{"formula": "SrCu2O3", "sg": "Pmmn", "xc": "HSE06", "DOS within ~0.4 eV of E_F [states/eV per atom]": 0.235}
{"formula": "La-Pd-Ag compound La4Pd2Ag5", "sg": "P2/m", "xc": "vdW-DF-cx", "DOS within ~0.4 eV of E_F [states/eV per atom]": 0.697}
{"formula": "WAs2 (tungsten arsenide)", "sg": "C2/m", "case": "Sn incorporated on the W sublattice, 25% Sn doping", "xc": "r²SCAN", "DOS within ~0.4 eV of E_F [states/eV per atom]": 0.365}
{"formula": "SrMo17C18", "sg": "R3m", "xc": "HSE12", "DOS within ~0.4 eV of E_F [states/eV per atom]": 0.267}
{"formula": "cubic Laves phase TaCr2", "case": "Cu incorporated on the Ta sublattice, substituted fraction x = 1/8", "xc": "r²SCAN+SOC", "DOS within ~0.4 eV of E_F [states/eV per atom]": 0.760}
{"formula": "NbMo4SSe9", "case": "freestanding sheet", "xc": "vdW-DF-C09", "DOS within ~0.4 eV of E_F [states/eV per atom]": 0.411}
{"formula": "Ti5Ge3 (titanium germanide)", "sg": "P6_3/mcm", "case": "Cu incorporated on the Ge sublattice, substituted fraction x = 1/12", "xc": "PBEsol", "DOS within ~0.4 eV of E_F [states/eV per atom]": 0.770}
{"formula": "Ta-Mo-Co-Al compound TaMoCo3Al7", "sg": "P1", "xc": "r²SCAN", "DOS within ~0.4 eV of E_F [states/eV per atom]": 0.666}
{"formula": "La3Pd2Ge2", "sg": "Immm", "xc": "r²SCAN+D3(BJ)+SOC", "DOS within ~0.4 eV of E_F [states/eV per atom]": 0.716}
{"formula": "Mg-Mn-Pd compound Mg2MnPd3", "sg": "P-3m1", "xc": "HSE06", "remark": "not the ground state", "DOS within ~0.4 eV of E_F [states/eV per atom]": 0.339, "spin polarization near the Fermi level [%]": -10.81, "largest local magnetic moment (spin contribution) [Bohr magnetons]": 4.451}
{"formula": "La2PdAu3Ge4 (lanthanum palladium gold germanide)", "sg": "P4mm", "case": "In incorporated on the Au sublattice (5-fold site), substituted fraction x = 1/12", "xc": "r²SCAN+SOC", "DOS within ~0.4 eV of E_F [states/eV per atom]": 0.356}
{"formula": "Ti6CuZn", "sg": "P4/mmm", "case": "Pd substituting for Cu, 1 in 4", "xc": "PBEsol", "DOS within ~0.4 eV of E_F [states/eV per atom]": 1.359}
{"formula": "Sr-Pd-Bi compound SrPd2Bi2", "sg": "P-1", "xc": "optB88-vdW", "DOS within ~0.4 eV of E_F [states/eV per atom]": 0.473}
{"formula": "FeCoSi (iron cobalt silicide)", "sg": "P-62m", "xc": "HSE06", "DOS within ~0.4 eV of E_F [states/eV per atom]": 0.255, "spin polarization near the Fermi level [%]": -19.08, "largest local magnetic moment (spin contribution) [Bohr magnetons]": 2.783}
{"formula": "Ta-Nb-Cr compound TaNb3Cr3", "sg": "P6mm", "xc": "HSE06", "DOS within ~0.4 eV of E_F [states/eV per atom]": 0.590, "energy of mixing ΔE_mix (reference states: Ta4Cr3 and Nb4Cr3, both in space group P6/mmm) [meV atom⁻¹]": -0.060}
{"formula": "Sc-Rh-Pt compound ScRh2Pt", "sg": "P4/mmm", "xc": "LAK", "DOS within ~0.4 eV of E_F [states/eV per atom]": 0.838}